Calculated properties

HSE06 ΔSCF on r2SCAN+rVV10 geometries predicts that a surface Zn atom (bonded to 3 O, and to Cl of the adsorbate; 1.6 Å below the adsorbate-free surface's top heavy atom) beside intact adsorbed TaCl5 on InGaZnO$_4$ (amorphous, bare surface) (adsorbed at a surface density of 0.86 × 10¹⁴ per cm²) (remark: its lab check passed, but had no case like this; one small patch, and a learned potential made the glass; partly dissociated, with a bond stretched by over 18%; a bond of the surface opens) has a Zn 2p3/2 chemical shift referenced to the substrate's own Zn 2p3/2 line of 0.22 eV.